Calculated properties

## trigonal Zr3S2Se4 (P-3m1, no. 164), biaxially strained by +1% in the (0001) plane
rVV10+SOC results
calculated band gap Eg: 0.23 eV

## monoclinic ordered VSeBr0.75Cl0.25 (Cm, no. 8)
HSE06+D3(BJ) results
formation energy: -1.26 eV atom⁻¹

## orthorhombic copper metasilicate (Pmma, no. 51), -3% uniaxial strain parallel to [010]
r2SCAN+rVV10 results
remark: not the ground state
magnetic moment: 0.20 μB per atom

## CuInTe2 (I-42d), -3% uniaxial strain along [100], other dimensions held
SCAN+rVV10 results
calculated band gap Eg: 0.28 eV
experiment: unstrained CuInTe2 (chalcopyrite, I-42d): band gap = 0.96 eV (300 K)

## W3MoN4 (P3m1)
PBEsol results
mean density of states in a window of roughly ±0.2 eV centred on EF: 0.626 states/eV per atom

## tetragonal CsRbCaH4 (I4mm, no. 107)
r2SCAN results
me*: 0.77 m₀

## hexagonal cobalt(II) telluride (P6_3/mmc, no. 194)
PBEsol results
c13: 89.25 GPa
c33: 223.9 GPa
c44: 53.51 GPa
Poisson's ratio νH in the Hill approximation: 0.310
polycrystalline longitudinal elastic wave velocity vl: 4.800 km s⁻¹
isotropic aggregate VS: 2.517 km s⁻¹

## Ti2Co (I4/mcm), on the lattice of Zr2Co
r2SCAN results
remark: without LO-TO splitting
ω_max(Γ): 216 cm⁻¹

## Ba2NiCu (Amm2)
PBEsol results
remark: without LO-TO splitting
ω_max(Γ): 194 cm⁻¹

## rhombohedral ordered Cd0.5Zn0.5S0.75Se0.25 (R3m, no. 160)
r2SCAN+D4 results
me*: 0.16 m₀

## monoclinic BaPbS2 (Pm, no. 6)
optB88-vdW results
formation energy: -1.59 eV atom⁻¹

## tetragonal TaWRu4Pt2 (I4/mmm, no. 139)
SevenNet-l3i5 (machine-learned potential) results
c44: 89.22 GPa
Poisson's ratio νH in the Hill approximation: 0.375
polycrystalline longitudinal elastic wave velocity vl: 4.901 km s⁻¹
isotropic aggregate VS: 2.195 km s⁻¹
Debye characteristic temperature from elastic data: 298.3 K

## tetragonal Zr3MoRh2 (P4/mmm, no. 123)
PET-OMat-S (machine-learned potential) results
V/N: 18.1 Å3/atom

## tetragonal SrZrAu2 (P4/mmm, no. 123), same cell size and shape as SrZrPt2
r2SCAN results
mean density of states in a window of roughly ±0.2 eV centred on EF: 0.840 states/eV per atom
average band velocity magnitude at EF: 3.828 10⁵ m/s
isotropically averaged Drude plasma energy: 4.635 eV
ab-plane unscreened plasma frequency: 5.367 eV
bare c-axis plasma frequency ωp,c: 2.615 eV
direction-averaged resistivity scaling figure of merit (ρ0λ): 11.50 10⁻¹⁶ Ω m²

## orthorhombic Y2RuPdZn (Imm2, no. 44)
PBEsol results
softest optical mode frequency at q = 0 (negative if unstable): 109.8 cm⁻¹

## delafossite AgAlO2 (R-3m)
r2SCAN+D4 results
formation energy: -2.27 eV atom⁻¹

## Al2In2P3Sb (Pmm2)
HSE06 results
mean interatomic distance between aluminum and its 4 nearest neighbouring atoms: 2.467 Å

## rhombohedral LuNaSSe (R-3m, no. 166)
PBEsol results
softest optical mode frequency at q = 0 (negative if unstable): 58.59 cm⁻¹
ε∞ (isotropic average): 6.127
long-wavelength refractive index n∞ averaged over polarisation directions: 2.475
birefringence Δn (ne − no): -0.120

## monoclinic ordered CdS0.25Se0.75 (Pm, no. 6), biaxially strained by -0.8% in the (001) plane
PET-OMat-S (machine-learned potential) results
V/N: 28.7 Å3/atom

## rhombohedral Na3LuBr6 (R3, no. 146)
r2SCAN results
orientationally averaged effective hole mass (harmonic average): 1.167 m₀

## Rb3Ag3Sb2 (R-3m)
OFR2 results
V/N: 32.6 Å3/atom

## monoclinic In3AlNAs3 (Cm, no. 8)
PBEsol results
softest optical mode frequency at q = 0 (negative if unstable): 36.88 cm⁻¹

## orthorhombic TaTiW2 (Imm2, no. 44)
HSE06 results
remark: doubtful: it includes the strain energy of another functional's geometry
formation energy: -0.04 eV atom⁻¹

## rhombohedral ordered Zn0.5Hg0.5PbO3 (R3, no. 146)
PBEsol results
bulk modulus B: 131 GPa